First-principles data

Task: estimate the B2GP-PLYP-D3(BJ)//ωB97X-D3(BJ) result for gaseous ZnMe(OCH2CF3) (name: methyl(2,2,2-trifluoroethoxo)zinc) (remark: not checked against measurements).
Answer: vertical ionization potential 10.23 eV, adiabatic ionization energy (AIE) 9.74 eV, adiabatic electron affinity (EA_a) 0.13 eV and anion vertical detachment energy 1.19 eV

Q: What does PW6B95-D3(BJ)//ωB97X-D3(BJ) give for the pre-reactive complex for gas-phase ligand exchange between PtCl2(CO)2 and BH3 to form PtHCl(CO)2 and BH2Cl (calculated as a singlet) (remark: not checked against measurements)?
A: The enthalpy minus the summed enthalpies of the isolated reactants, all at 298 K is -39.9 kJ/mol.

Task: estimate the r2SCAN + Landauer transport result for the C11b MoSi2(110)/C11b MoSi2(110) interface containing 15.5 × 10¹⁴ O atoms/cm² (bottom-to-top order, close-packed directions parallel) (remark: this method missed its lab check on sharp joins of pure metals; an idealized interface; sensitive to the cell, as the crystal has few channels; a lower structure may exist).
Answer: specific resistance for spin-up electrons 133 fΩ m² and spin-resolved specific resistance (spin down) 207 fΩ m²

Task: estimate the PBEsol on HSE06 geometries result for an interstitial carbon atom (C_i) in zinc-blende gallium arsenide [#216] (charge +1, spin 1/2, about C2v symmetry, nucleus: Ga with 4 As at 2.44 to 2.45 Å, 6.21 Å from the atom with the most spin, mean of 2 alike).
Answer: Voronoi spin population of the atom 0.002 electrons

Q: What does r2SCAN+rVV10//rev-vdW-DF2 give for cyclo[C(C)CHCHCHCH]* + * → cyclo[C(C)CCHCHCH]* + H* over Ir(111) (remark: the same calculation in rev-vdW-DF2 missed its lab check)?
A: The forward barrier Ea,fwd, referenced to the adsorbed reactant is 1.02 eV.

Q: What does B2GP-PLYP-D3(BJ)//ωB97X-D3(BJ) give for Cl⁻ formation from gaseous SeCl4 by electron-induced ion-pair dissociation, leaving SeCl3⁺ (remark: not checked against measurements)?
A: The 0 K thermochemical threshold energy is 6.39 eV.

Task: estimate the PBE0-D3(BJ)//ωB97X-D3(BJ) result for the gas-phase dissociation EtCOOH → CH3CH2CO2 + H (parent molecule: propionic acid) (remark: not checked against measurements).
Answer: bond strength (BDE, 0 K) 4.44 eV

Task: estimate the r2SCAN meta-GGA result for an In atom (neighbours O at 2.06, 2.12, 2.16, 2.17, 2.27 and 2.36 Å; nearest metal Ga at 3.06 Å; 4.3 Å from the defect) at an O vacancy holding one H (charge 0; as H on metal; the missing O was bonded to 1 In and 2 Ga; nearest metals Ga at 1.8 Å, In at 2.1 Å, Ga at 2.7 Å, Ga at 3.5 Å and Ga at 3.6 Å) in amorphous indium gallium oxide with an atomic In:Ga ratio of 1:5 (remark: not checked against measurements; a learned potential made the glass; it may ionize in a larger cell; this method's Ga and In couplings were 30 to 70% too small in two measured radicals; the isotropic part lacks core polarization; this form is never the stable one in HSE06).
Answer: ¹¹⁵In isotropic hyperfine coupling constant 174 MHz, principal value of A(¹¹⁵In) with the smallest magnitude 173 MHz, ¹¹⁵In hyperfine coupling tensor principal component (intermediate in magnitude) 173 MHz and strongest principal hyperfine coupling to the indium-115 nucleus 176 MHz

Task: estimate the rev-vdW-DF2 result for the elementary step CF3C(O)2CHC(O)O* + * → CF3C(O)O* + CHC(O)O* on Cu(111).
Answer: transition-state C–C bond length for the bond being broken 2.10 Å, rigid-slab imaginary frequency at the first-order saddle point, given as a positive number 344 cm^-1, net Bader charge on the adsorbate in the activated complex -2.00 e and ZPE difference between transition state and initial state -0.07 eV

Task: estimate the HSE06 hybrid DFT result for phosphorus on the silicon site (PSi) in 3C-silicon carbide [#216] (in the q = +1 charge state).
Answer: P-C bond length (4 nearest C atoms) 1.81 Å and k_stretch(P–C) for the 4 nearest C atoms 10.8 eV/Å²

Task: estimate the ωB97M-V/C-PCM//B3LYP-D4 result for Si-O bond breaking by H3PO4 (aqueous, SiO_xN_y cluster model Si(NH2)2(OH)-OSiH3) (plus 3 explicit H2O, etchant conc. 1 M, proceeding associatively) (remark: this method missed its lab check).
Answer: G(reactant complex) − G(separated reactants) at 25 °C -9.9 kJ/mol, ΔG_TS1 vs. isolated reactants (Si–O bond making plus 3 H transfers, T = 25 °C) 20.8 kJ/mol, ΔG(INT1, adduct) at 25 °C relative to separated reactants -28.0 kJ/mol, Gibbs free energy change from the isolated reactants to the second transition state (involving 2 H transfers) at 25 °C -9.4 kJ/mol, ΔG of the second intermediate vs. separated reactants (adduct, 25 °C) -49.2 kJ/mol and Gibbs free energy of TS3 (Si-O bond formation) relative to the separated reactants at 25 °C -16.1 kJ/mol

Q: What does r2SCAN molecular dynamics give for a recoiling O atom in Al2O3 (corundum structure, bonded to 4 Al, 190-atom cell at 0 K, kicked about 3° off [10-10], 39° from pointing at a bonded neighbour, on a line that passes 0.2 Å from the O atom 2.9 Å ahead, one trajectory after a recoil of 56.3 eV)?
A: The instantaneous KE of the primary recoil (t = 312.95 fs) is 0.13 eV.

Q: What does r2SCAN+rVV10 give for atomic H adsorbed on α-quartz SiO2(0001) with 9.7 geminal silanols per nm² (adsorbate density 0.70 nm^-2)?
A: The shortest nonbonded distance from H of the adsorbed species to Si of the substrate surface is 3.25 Å.

Q: What does rev-vdW-DF2 give for decomposition of adsorbed CCHCHCHCCHCHC to adsorbed CCHCHCHC and adsorbed CHCHC on Rh(111) with 3.0 preadsorbed I atoms per nm² (slab cell with a surface area of 1.01 nm²) (remark: not checked against measurements)?
A: The reaction energy with each species adsorbed separately is -0.29 eV.

Task: estimate the r2SCAN ΔSCF on r2SCAN+rVV10 geometries result for an N atom (bonded to H and 2 C, and to Ti of the surface) of intact adsorbed HNMe2 on bare C54-TiSi2(001) (coverage 0.64 per nm²) (remark: its lab check passed, but had no case like this; the thin slab distorts; the surface is metastable, as it has a lower form).
Answer: N 1s XPS peak position on a Fermi-referenced binding-energy scale calibrated with one measured line 400.66 eV

Q: What does r2SCAN ΔSCF on r2SCAN+rVV10 geometries give for a surface Ru atom (bonded to 9 Ru, and to Al of the adsorbate; level with the adsorbate-free surface's top heavy atom; one of 2 alike) beside reacted AlCl3 (split into AlCl2 (on Ru) and Cl (on Ru)) on adsorbate-free Ru(0001) (0.99 nm⁻² coverage) (remark: its lab check passed, but had no case like this; other products may be lower)?
A: The Ru 3d5/2 XPS peak position on a Fermi-referenced binding-energy scale calibrated with one measured line is 279.46 eV, the Ru 3d5/2 BE shift from the substrate signal is -0.53 eV, the initial-state contribution to the Ru 3d5/2 core-level shift relative to the substrate peak is -0.49 eV and the Ru 3d5/2 final-state shift vs. the substrate line is -0.04 eV.

Q: What does RPBE+D4 give for interstitial O at the coincidence interface of tetragonal MoSi2(110) with two sheets of graphene (0.71 nm² per solute atom, 4:13 coincidence of surface unit cells, 13.9° in-plane rotation, strain in graphene of 2.1% and 1.8%) (remark: the same calculation in r2SCAN missed its lab check; an idealized interface, with no sites tried inside the graphene)?
A: The Rice-Wang strengthening potency per solute atom for solute remaining on graphene after fracture (negative for an embrittler) is 4.05 eV.

Task: estimate the HSE06 on r2SCAN geometries result for an O atom (bonded to 3 In and 1 Zn; 2.68 Å from the defect) at interstitial H (charge -1; as a hydroxyl; nearest metals In at 2.3 Å, Zn at 2.4 Å, In at 2.6 Å, In at 2.7 Å and In at 3.4 Å) in amorphous In-Ga-Zn oxide (In:Ga:Zn = 4:1:1) (remark: such values missed their lab check; a learned potential made the glass; it may ionize in a larger cell; metals trap two of the electrons, and in HSE06 such forms are almost never as stable as charge +1; includes a lasting rearrangement of the glass).
Answer: ¹⁷O quadrupolar coupling constant C_Q 2.68 MHz

Q: What does PBEsol on rescaled r2SCAN geometries (VASP) give for the Au interstitial at an extrinsic (111) SF in silicon [#227] (defect charge +1, most favorable bulk site taken as zero) (remark: not checked against measurements)?
A: The E_seg (1.7 Å from the fault midplane, coordinated by 6 Si) is -0.133 eV.

Q: What does LAK on r2SCAN geometries give for an O atom (bonded to 2 In and 1 Ga at 1.82 to 2.08 Å) in amorphous In-Ga-Zn oxide (In:Ga:Zn = 1:2:1) (defect-free, quenched sample 3) (remark: such values missed their lab check; a learned potential made the glass)?
A: The ¹⁷O quadrupolar coupling constant C_Q is 4.58 MHz.

Task: estimate the r2SCAN+rVV10 result for magnesium-doped ZrO2, monoclinic P21/c polymorph, 9.38% cation-site substitution, 4.69% of O sites vacant as compensation (zero stress, one Zr29Mg3O61 special quasirandom structure (SQS)) (remark: not checked against measurements).
Answer: mean optical dielectric constant 4.64

Q: What does r2SCAN + defect scattering theory give for C substituting for Cu in an off-center position in Al3Cu2 [#164] (remark: not checked against measurements; may depend on the cell's size)?
A: The isotropic average of the dilute-limit defect resistivity per at.% is 33.8 μΩ cm per at.%, the specific residual resistivity along the a axis (dilute limit) is 29.8 μΩ cm per at.% and the c-axis residual resistivity per atomic percent in the dilute limit is 41.6 μΩ cm per at.%.

Q: What does DD-r2SCAN give for Cu on Hf's site in monoclinic HfO2 [P21/c] (net spin 2 μB at charge +1 and 1 μB at charge 0) (remark: the same atoms are lower as another defect; the spin is unsure; from an extrapolated curve; such values missed their lab check)?
A: The Franck–Condon relaxation energy in charge state +1 after a vertical transition from charge state 0 is 1.06 eV and the SHR in charge state +1, from the geometry of charge state 0 is 35.

Q: What does LAK on r2SCAN geometries give for an O atom (bonded to 1 Ga and 3 Zn; 2.62 Å from the defect) at an O vacancy (charge +2; the missing O was bonded to 2 Ga and 2 Zn; nearest metals Ga at 2.2 Å, Ga at 2.4 Å, Zn at 2.5 Å, Zn at 2.7 Å and Ga at 3.0 Å) in amorphous gallium zinc oxide with an atomic Ga:Zn ratio of 5:1 (remark: such values missed their lab check; a learned potential made the glass; includes a lasting rearrangement of the glass)?
A: The ¹⁷O quadrupolar coupling constant C_Q is 2.32 MHz.